compound	case	theory	remark	result
fragmentation pathway [WSF3]⁺ → WF3 + [S]⁺ (gas phase)	-	ωB97M-V//ωB97X-D3(BJ)	not checked against measurements; a ground state's spin is unsure	reaction energy for dissociation at 0 K 7.11 eV
α-cristobalite SiO2(101) surface with 4.9 single silanol groups per nm²	N atom (in C7H19HfN2O; bonded to 2 C and Hf; one of 2 alike) of the adsorbed product of the step O-Hf(NEtMe)3* + MeOH → O-Hf(NEtMe)2(OMe)* + HNEtMe (earlier: Hf(NEtMe)4 binds at O-H and loses NEtMe as HNEtMe), adsorbate coverage of 0.61 per nm²	r2SCAN ΔSCF on r2SCAN+rVV10 geometries	not checked against measurements; the product may have lower forms	change in N 1s binding energy from its value for N bonded to 2 C and one Hf in tetrakis(ethylmethylamido)hafnium(IV) vapour -0.14 eV; ΔBE_initial-state(N 1s) vs. N bonded to 2 C and Hf in Hf(NEtMe)4(g) 0.30 eV; contribution of final-state effects to the N 1s XPS shift relative to nitrogen bonded to 2 C and Hf in gaseous tetrakis(ethylmethylamido)hafnium -0.44 eV
Al(CH3)I/Mo(110)	-	RPBE//rev-vdW-DF2	the same calculation in rev-vdW-DF2 missed its lab check; an adsorbate has partly split; a pose with a barely broken bond is lower; some starts fell apart, so it may be short-lived	reaction energy to form it from solid aluminum and gaseous CH4, HI and H2 -2.11 eV
[V(H2O)6]³⁺ dissolved in water	octahedral, S = 1	B3LYP-D4/C-PCM with no outer waters	-	r_min(V–O_water) 2.014 Å; longest V–O(aqua) distance 2.019 Å
an isolated pair of neutral B and C atoms	lowest electronic state found	scalar-relativistic r2SCAN	-	ε_HOMO(R = 0.05 Å) -2.90 eV; ε_HOMO(R = 0.07 Å) -2.80 eV; ε_HOMO(R = 0.1 Å) -2.68 eV; ε_HOMO(R = 0.125 Å) -2.54 eV; ε_HOMO(R = 0.15 Å) -2.12 eV; ε_HOMO(R = 0.2 Å) -2.53 eV
amorphous InGaZnO4 (cooled at 270 K/ps)	In atom (bonded to 5 O; 2.84 Å from the defect) at interstitial H (charge +1; as a hydroxyl; nearest metals Ga at 2.4 Å, Ga at 2.6 Å, In at 2.7 Å, In at 2.8 Å and Ga at 2.9 Å)	HSE06 on r2SCAN geometries	such values missed their lab check, which had only other elements; a learned potential made the glass	quadrupole coupling constant C_Q of ¹¹⁵In 278 MHz
amorphous In-Ga-Zn oxide (In:Ga:Zn = 1:3:2)	O atom (neighbours Ga at 1.81 Å (which has 4 O), Ga at 1.82 Å (4 O); 3.42 Å from the defect) at an O vacancy holding one H (charge -1; as H on metal; the missing O was bonded to 1 In, 1 Ga and 1 Zn; nearest metals Zn at 1.5 Å, Ga at 1.6 Å, In at 2.4 Å, Ga at 3.1 Å and Zn at 3.3 Å)	HSE06 on r2SCAN geometries	such values missed their lab check; a learned potential made the glass; the structure isn't a minimum in HSE06; metals trap two of the electrons, and in HSE06 such forms are almost never as stable as charge +1	¹⁷O C_Q 5.02 MHz; asymmetry parameter of the nuclear quadrupole interaction 0.82
amorphous indium gallium zinc oxide with an atomic ratio of In:Ga:Zn = 2:1:2	O atom (neighbours Ga at 1.84 Å (which has 3 O), Zn at 2.01 Å (4 O), In at 2.23 Å (5 O), Ga at 2.31 Å (5 O); 2.82 Å from the defect) at an O vacancy (charge +1; the missing O was bonded to 2 Ga and 1 Zn; nearest metals Ga at 1.6 Å, Ga at 1.9 Å, Zn at 2.1 Å, Zn at 3.0 Å and In at 3.2 Å)	HSE06 on r2SCAN geometries	not checked against measurements; a learned potential made the glass; this form is never the stable one in HSE06	¹⁷O isotropic hyperfine coupling constant -38.4 MHz; ¹⁷O hyperfine coupling Axx (smallest-magnitude principal value) -28.4 MHz; intermediate-magnitude principal value of the ¹⁷O hyperfine tensor -28.7 MHz; ¹⁷O hyperfine coupling Azz (largest-magnitude principal value) -58.1 MHz